half-monolayer (2×1) phase of O in triply coordinated sites on Mo(110), C atom (in C2H5; bonded to 2 H and C, and to 2 Mo of the surface) of reacted GaEt3 (split into C4H10Ga (on O) and C2H5 (on Mo)), adsorbate coverage of 0.89 per nm² | r²SCAN+rVV10 (remark: other products may be lower) | C-H bond distance 1.10 Å | carbon–carbon bond length 1.52 Å | minimum C–Mo bond distance to the substrate 2.30 Å | longest adsorbate–surface C–Mo bond 2.43 Å | height h above the top non-H atom of the adsorbate-free slab 0.9 Å
non-crystalline SiO$_{2}$ carrying 4.1 Si-CH$_{3}$ terminations per nm² of surface, surface C atom (bonded to 3 H, and to C of the adsorbate; 0.8 Å below the adsorbate-free surface's top heavy atom) beside reacted C2H4 (turned into C3H7 (with CH3 from the slab, on Si)), adsorbate coverage of 0.69 per nm² | r²SCAN+rVV10 (remark: one small patch, and a learned potential made the glass; other products may be lower) | C-H bond distance 1.09 Å | surface–adsorbate C–C bond distance 1.52 Å
clean Ir(111) surface, C atom (in C3H9AlN; bonded to 3 H and N; one of 3 alike) of reacted AlH3(NMe3) (split into C3H9AlN (on Ir) and 3 × H (on Ir)), adsorbate coverage of 0.98 per nm² | r²SCAN+rVV10 (remark: other products may be lower) | C-H bond distance 1.09 Å | C-N bond distance 1.49 Å | height h above the top non-H atom of the adsorbate-free slab 4.2 Å
amorphous Al2O3 with 7.2 OH per nm², C atom (bonded to 2 H, C and Si) of intact adsorbed Si(nPr)Cl3, coverage 0.90 per nm² | r²SCAN+rVV10 (remark: one small patch, and a learned potential made the glass; the surface is metastable, as it has a lower form; at best metastable, as a reacted form is lower; a bond of the surface opens) | C-H bond distance 1.09 Å | carbon–carbon bond length 1.53 Å | C-Si bond distance 1.87 Å | height h above the top non-H atom of the adsorbate-free slab 2.0 Å
clean Ru(0001) surface, C atom (bonded to H and 2 C; one of 3 alike) of intact adsorbed benzene, adsorbate coverage of 0.99 per nm² | r²SCAN+rVV10 | C-H bond distance 1.09 Å | carbon–carbon bond length 1.44 Å | height h above the top non-H atom of the adsorbate-free slab 2.1 Å
hydroxylated monoclinic ZrO2(-111), with 4.5 bridging OH per nm², C atom (in C2H5S; bonded to 3 H and C) of the adsorbed product of the step OH* + EtSH → SEt* + H2O, coverage 0.75 per nm² | r²SCAN+rVV10 (remark: the product may have lower forms) | C-H bond distance 1.09 Å | carbon–carbon bond length 1.52 Å | height h above the top non-H atom of the adsorbate-free slab 1.7 Å
clean RuAl(110) surface, C atom (bonded to 3 H and C; 4.0 Å above the adsorbate-free surface's top heavy atom) of intact adsorbed Si(OEt)4, adsorbate coverage of 1.00 per nm² | r²SCAN+rVV10 (remark: at best metastable, as a reacted form is lower) | C-H bond distance 1.09 Å | carbon–carbon bond length 1.51 Å
clean Rh(111) surface, C atom (in C2H6Al; bonded to 3 H and Al) of reacted AlHMe2 (split into C2H6Al (on Rh) and H (on Rh)), adsorbate coverage of 1.01 per nm² | r²SCAN+rVV10 (remark: other products may be lower) | C-H bond distance 1.09 Å | C-Al bond distance 1.94 Å | height h above the top non-H atom of the adsorbate-free slab 3.8 Å
(111) surface of TiN with a full oxygen overlayer where the next nitrogen layer would lie and hydrogen on every third oxygen atom, C atom (bonded to H, O and C, and to Ti of the surface) of intact adsorbed benzaldehyde, adsorbate coverage of 1.08 per nm² | r²SCAN+rVV10 (remark: an idealized termination; a bond of the surface opens) | C-H bond distance 1.09 Å | C-O bond distance 1.38 Å | carbon–carbon bond length 1.46 Å | d(C–Ti_surf) 2.06 Å | height h above the top non-H atom of the adsorbate-free slab 2.7 Å
clean W(110) surface, C atom (bonded to 2 H, C and S) of intact adsorbed HexSH, adsorbate coverage of 0.88 per nm² | r²SCAN+rVV10 (remark: at best metastable, as a reacted form is lower) | C-H bond distance 1.09 Å | carbon–carbon bond length 1.52 Å | C-S bond distance 1.84 Å | height h above the top non-H atom of the adsorbate-free slab 3.4 Å
bare ($\bar{1}$11) surface of monoclinic HfO$_{2}$, C atom (bonded to H, O and 2 C) of intact adsorbed iPrOH, adsorbate coverage of 0.76 per nm² | r²SCAN+rVV10 | C-H bond distance 1.10 Å | C-O bond distance 1.45 Å | carbon–carbon bond length 1.51 Å | height h above the top non-H atom of the adsorbate-free slab 1.9 Å
bare Si(100) p(2×2) surface with tilted dimers, C atom (bonded to H and 2 C, and to Si of the surface; one of 2 alike) of intact adsorbed pyrrole, adsorbate coverage of 0.85 per nm² | r²SCAN+rVV10 | C-H bond distance 1.09 Å | min. C-C bond distance 1.56 Å | C-C bond length (max) 1.58 Å | d(C–Si_surf) 1.97 Å | height h above the top non-H atom of the adsorbate-free slab 1.3 Å
gaseous tetraisopropoxozirconium (Zr(OiPr)4), C atom (bonded to 3 H and C; one of 8 alike), single molecule in vacuum | r²SCAN+rVV10 | C-H bond distance 1.09 Å | carbon–carbon bond length 1.52 Å
NH$_{2}$/NH-terminated β-Si$_{3}$N$_{4}$(0001) with 6.0 NH$_{2}$ nm⁻² and 6.0 NH nm⁻², C atom (bonded to 3 H and O; one of 4 alike) of intact adsorbed Hf(OMe)4, adsorbate coverage of 0.67 per nm² | r²SCAN+rVV10 | C-H bond distance 1.10 Å | C-O bond distance 1.41 Å | height h above the top non-H atom of the adsorbate-free slab 2.4 Å
gaseous fluoromethane (CH3F), C atom (bonded to 3 H and F), single molecule in vacuum | r²SCAN+rVV10 | C-H bond distance 1.09 Å | C-F bond distance 1.39 Å
clean Cu(111) surface, C atom (bonded to 2 H and 2 C) of intact adsorbed EtCOOH, adsorbate coverage of 1.14 per nm² | r²SCAN+rVV10 | C-H bond distance 1.09 Å | min. C-C bond distance 1.50 Å | C-C bond length (max) 1.52 Å | height h above the top non-H atom of the adsorbate-free slab 4.5 Å